Calculated properties

AgPdSn [R-3m]
functional: PET-OMAD-S (machine-learned potential)
Voigt–Reuss–Hill shear modulus: 18.26 GPa
polycrystalline Young's modulus (Hill): 51.00 GPa
stiffness matrix element C11: 114.6 GPa
stiffness matrix element C12: 83.40 GPa
stiffness matrix element C13: 50.79 GPa
stiffness matrix element C33: 140.9 GPa

TiPtAuZn [I-4m2]
functional: vdW-DF
E$_{form}$: -0.6 eV atom⁻¹

AlGa3P4 [Amm2]
functional: PBEsol
volume per atom: 21 Å³/atom

CaCrMnP$_2$ [I-4m2]
functional: HSE06
remark: doubtful: it relaxed to a cell whose proportions differ from the given one's by over 8%
calculated E$_{gap}$: 0.0 eV

VMoN$_2$ [P312]
functional: HSE06
calculated E$_{gap}$: 0.0 eV

ZrNb2Te6 [P-31m]
functional: rVV10
B$_0$: 35 GPa

GaScIn2N4 [Cm]
functional: PBEsol
calculated E$_{gap}$: 1.1 eV

AlSiCN [P3m1], +1.2% biaxial strain in the (0001) plane
functional: vdW-DF-cx
energy relative to the unstrained structure: 4.742 meV per atom
average in-plane normal stress (+ tensile, − compressive): 5.831 GPa

BaZnCuSi [R3m]
functional: PBEsol
stiffness matrix element C13: 29.22 GPa
stiffness matrix element C33: 79.14 GPa
stiffness matrix element C44: 20.42 GPa
directionally averaged bare plasma frequency: 4.342 eV
in-plane Drude plasma frequency: 4.921 eV
c-axis Drude plasma frequency: 2.853 eV

HfMoNi2Ge4 [P4mm]
functional: HSE06
magnetization M: 0.2 Bohr magnetons per atom

Cs2TiBr5I [I4mm]
functional: r2SCAN
remark: doubtful
m$_e$*: 2.29 m_0

rock-salt InSe [Fm-3m], +2.25% biaxial strain in the (001) plane, other dimensions held
functional: r2SCAN
average nearest-neighbor distance: 2.931 Å
minimum first-shell coordination distance d$_{min}$ of Se: 2.931 Å
maximum distance from Se to its first-shell neighbors: 2.997 Å

Mg$_4$BeSe$_2$Te$_3$ [Imm2]
functional: PBEsol
lowest zone-center optical phonon frequency (negative if imaginary): 34.05 cm-1

Sr$_2$ScTaO$_6$ [P4/mmm], on the lattice of Ba2ScTaO6
functional: HSE06+BSE
n at 589 nm including e–h interaction: 2.240

LaTlO$_3$ [P6$_3$/mmc]
functional: PBEsol
stiffness matrix element C33: 143.9 GPa
stiffness matrix element C44: 46.35 GPa
polycrystalline Poisson's ratio ν (Hill average): 0.350
v$_L$ (polycrystal): 4.745 km s⁻¹
transverse elastic wave velocity in the polycrystal: 2.278 km s⁻¹
θ$_D$ from the mean sound velocity: 300.9 K

BaMgPF [P4/nmm]
functional: HSE06
calculated E$_{gap}$: 2.5 eV

LiZnSbO4 [I-4]
functional: TASK
remark: doubtful
hole conductivity effective mass (directional harmonic mean): 5.338 m_0

MgZn$_3$O$_4$ [Pmmm]
functional: MACE-MPA-0 (machine-learned potential)
E$_{form}$: -1.8 eV atom⁻¹

Ga$_2$AsN [Cm]
functional: r2SCAN+rVV10
volume per atom: 16 Å³/atom

GaAl$_2$AsN$_2$ [P3m1]
functional: r2SCAN
E$_{form}$: -0.7 eV atom⁻¹

MgZn$_4$O$_5$ [I4/mmm]
functional: MACE-MPA-0 (machine-learned potential)
volume per atom: 10 Å³/atom

zinc-blende GaN [F-43m], +3% biaxial strain in the (110) plane, other dimensions held
functional: r2SCAN
energy relative to the unstrained structure: 28.71 meV per atom
average in-plane normal stress (+ tensile, − compressive): 12.69 GPa

post-perovskite MgSiO$_3$, +2% uniaxial strain along [010]
functional: PBEsol
energy relative to the unstrained structure: 3.823 meV per atom
σ (uniaxial, tension positive): 7.455 GPa

CdGeN$_2$ [I-42d], +1.6% biaxial strain in the (001) plane, other dimensions held
functional: r2SCAN
energy relative to the unstrained structure: 7.032 meV per atom
average in-plane normal stress (+ tensile, − compressive): 5.479 GPa

AlHBr [Immm], on the lattice of TlHBr
functional: PBEsol
remark: without LO-TO splitting
ω$_{max}$(Γ): 4204 cm-1

Cs$_2$Li$_2$ThO$_4$ [C2/m]
functional: r2SCAN
E$_{form}$: -2.5 eV atom⁻¹

HfZr$_3$ [Pmm2]
functional: PET-OMAD-S (machine-learned potential)
remark: without LO-TO splitting
ω$_{max}$(Γ): 166 cm-1

RbKZnSn [P2$_1$/m]
functional: DD-r2SCANH
calculated direct gap E$_g$,dir: 1.155 eV

TaWSe$_3$S [Pm]
functional: HSE06+D3(BJ)
volume per atom: 19 Å³/atom

HfMoPtS6 [P3m1]
functional: r2SCAN+rVV10
DOS near E$_F$ (about ±0.2 eV): 0.167 states/eV per atom

Zr2Cu2GeSiSb2 [P-4m2]
functional: PET-MAD-S 1.6 (machine-learned potential)
B$_0$: 107 GPa

PtZnGa [P-62m]
functional: PET-OMat-S (machine-learned potential)
Voigt–Reuss–Hill shear modulus: 30.62 GPa
polycrystalline Young's modulus (Hill): 84.59 GPa
stiffness matrix element C11: 175.9 GPa
stiffness matrix element C12: 124.6 GPa
stiffness matrix element C13: 103.6 GPa
stiffness matrix element C33: 114.3 GPa